Calculated properties

WF₆ on am-SiO₂ with a surface OH concentration of 4.1×10¹⁴ cm⁻² (coverage 0.69 per nm², reacted: split into WF5 (on O) and F (on Si), 1 W-F bond opened) was studied in r²SCAN+rVV10 (remark: this method missed its lab check; one small patch, and a learned potential made the glass; the surface is metastable, as it has a lower form; other products may be lower), where its reactive adsorption energy from the gas (negative if exothermic) equals -1.62 eV.
An O atom (bonded to 4 In at 2.15 to 2.26 Å) in amorphous ternary oxide containing indium and zinc in a mole ratio of 5 to 1 (sample 2, generated by quenching, no defect introduced) was studied in r²SCAN (remark: such values missed their lab check; a learned potential made the glass; the sign means little, as η is near 1), where its C_Q (e²qQ/h) of ¹⁷O equals -1.76 MHz and its electric-field-gradient (EFG) asymmetry η equals 0.92.
Within LAK + Boltzmann transport, Pnma Rh2Si(010) under a thin melt-quenched Al2O3 layer (50×10¹⁴ atoms/cm² in the layer, 2-sample average, 80 Å² lateral cell) (remark: the same calculation in r2SCAN missed its lab check on pure metals; a learned potential made the layer; a wider cell would probably scatter more) is found to have a degree of diffuse electron scattering, 1 - p (0 when purely specular) of 0.687, a resistivity increase due to surface scattering times film thickness, per surface, for thick films, averaged over the direction of current flow of 16.47 μΩ cm nm, a (ρ_film − ρ0)·t/2 for a thick film with two identical surfaces, j ∥ [100] of 21.87 μΩ cm nm and a (ρ_film − ρ0)·t/2 for a thick film with two identical surfaces, j ∥ [001] of 11.06 μΩ cm nm.
Within PBE0-D3(BJ)//ωB97X-D3(BJ), the gas-phase dissociative electron attachment e⁻ + GaMe2(OSiMe3) → GaMe(OSiMe3) + CH3⁻ (remark: not checked against measurements) is found to have a 0 K thermochemical limit for the reaction of 3.15 eV.
Within HSE06, vacant O site near the boundary between non-crystalline Al₂O₃ and non-crystalline SiO₂ (4.1 Å inside amorphous Al₂O₃ from interface 2, site with 3 bonds to Al, EF set at EV of amorphous Al₂O₃, exchange with O₂ molecules) (remark: one site in one model; includes a wider rearrangement of the stack; not converged with the cell's size; an unsure charge correction; a lower structure may be missing; not checked against measurements) is found to have a formation energy, charge state +2 of -2.19 eV.
Within BEEF-vdW on rescaled rev-vdW-DF2 geometries, N in-diffusion at Si-terminated NiSi₂(111) (from the most stable adsorbed state of N to its most stable absorbed state at depth ≤ 2.58 Å, at 2.0 atoms/nm²) (remark: not checked against measurements) is found to have an energy barrier for the entire pathway, neglecting zero-point vibrational energy of 1.24 eV.
the CrF₃⁺ + F + 2e⁻ channel in electron ionization of gaseous CrF₄ was studied in PBE0-D3(BJ)//ωB97X-D3(BJ) (remark: not checked against measurements), where its 0 K thermochemical limit for the reaction equals 15.08 eV.
the gas-phase dipolar dissociation e⁻ + WO → W⁺ + O⁻ + e⁻ was studied in B2GP-PLYP-D3(BJ)//ωB97X-D3(BJ) (remark: not checked against measurements; includes a large, rough spin-orbit shift; a ground state's spin is unsure), where its 0 K thermochemical limit for the reaction equals 13.78 eV.
a slab model of the orthorhombic Pca21 Hf₀.₅Zr₀.₅O₂ (001) surface (free-standing, 8 cation layers) ([001] polar axis, Hf and Zr on alternating atomic planes, coverage per 26 Å² of 1 OH⁻ (positive face) and 1 H⁺ (negative face)) was studied in r²SCAN+rVV10 (remark: the same calculation in HSE06 missed its lab check; sensitive to the arrangement of H; the k-mesh can miss a band edge), where its ionisation energy from the bulk band edge (polarisation's positive face) equals 6.91 eV and its IE from the bulk valence band edge (P⁻ face) equals 6.62 eV.
the gas-phase reaction CH3NC(CH3)NCO → CH3NCCH2 + NHCO was studied in ωB97M-V in PySCF (remark: this method missed its lab check on main-group barriers), where its enthalpy of activation at 298 K for a single step equals 179.4 kJ/mol.
tetragonal BaOs₂P₂ [I4/mmm, no. 139] (r²SCAN geometry) was studied in r²SCAN, where its mean Fermi velocity vF equals 5.24 ×10⁵ m/s.
Within ωB97M-V//ωB97X-D3(BJ), dissociative electron attachment to gas-phase Li(OAc) giving OAc⁻ and Li (remark: not checked against measurements) is found to have a 0 K thermochemical limit for the reaction of 2.04 eV.
Within LDA on r²SCAN geometries, slip by 1/3[1-100] on (0001) in CdS [P63mc] (in the glide set, under 2% tensile biaxial strain in the plane) (remark: not checked against measurements) is found to have an unstable stacking fault energy γ_usf with relaxation only normal to the slip plane of 663 mJ/m² and a γ-surface energy at the full slip vector, atoms relaxed only perpendicular to the slip plane of 13.7 mJ/m².
Si(100)-(2×1):H (one H on each dimer atom) with 5.1 H per nm² replaced by F (1.18 nm² surface cell) was studied in r²SCAN+rVV10 (remark: this method missed its lab check on level shifts), where its energy of the highest occupied electronic state in the slab's upper half, with the vacuum level at zero equals -6.32 eV and its lowest unoccupied eigenvalue of the upper half of the slab, aligned to the vacuum level equals -5.05 eV.
Within HSE06, an O atom (bonded to 2 Zr at 2.10 to 2.20 Å and 2 Hf at 2.28 to 2.42 Å; 2.1 Å from the defect's centre; 2.5 Å into the orthorhombic Hf0.5Zr0.5O2 from the interface) at an O vacancy (charge +2; 3.0 Å into the orthorhombic Hf0.5Zr0.5O2 from the interface) in a stack of orthorhombic Hf₀.₅Zr₀.₅O₂(100) film on an amorphous SiO₂ substrate (remark: one small model of the interface; the alloy is an ordered stand-in) is found to have a ground-state intrinsic atomic orbital (IAO) charge on the oxygen atom of -0.83 e.
the splitting of surface-bound SiO into adsorbed oxygen and silicon atoms on Mo(111) was studied in r²SCAN+rVV10//rev-vdW-DF2 (remark: not checked against measurements), where its surface reaction energy ΔE, each adsorbate in its own cell equals -0.50 eV.